Simulation summary

- PtCoO2 delafossite, (11-20) surface, 4.2 Å thin film: r2SCAN DOS within ~0.2 eV of EF 0.564 states/eV per atom
- orthorhombic dimolybdenum carbide, (001) surface, 5.2 Å thin film: PBE DOS within ~0.2 eV of EF 0.686 states/eV per atom
- 3R-niobium disulfide [R3m], ultrathin sheet, 2-layer-thick film: LDA DOS within ~0.2 eV of EF 0.837 states/eV per atom
- bcc iron [Im-3m], (001) surface, 11.3 Å thin film: PBEsol DOS within ~0.2 eV of EF 1.212 states/eV per atom, degree of spin polarisation around EF -7.09 %, largest single-site spin moment (m_max) 2.951 Bohr magnetons
- ZrAlC2 [P4/mmm], (110) surface, 11.4 Å film: WC DOS within ~0.2 eV of EF 0.618 states/eV per atom
- Au [Fm-3m], (001) surface, 8.2 Å film: rSCAN DOS within ~0.2 eV of EF 0.260 states/eV per atom
- ordered Hf0.5Zr0.5C [P4/mmm], (110) surface, 7.0 Å thin film: LDA DOS within ~0.2 eV of EF 0.207 states/eV per atom
- intermetallic IrRh2Al3 [C2/m], (001) surface, 12.6 Å thin film: PBEsol DOS within ~0.2 eV of EF 0.289 states/eV per atom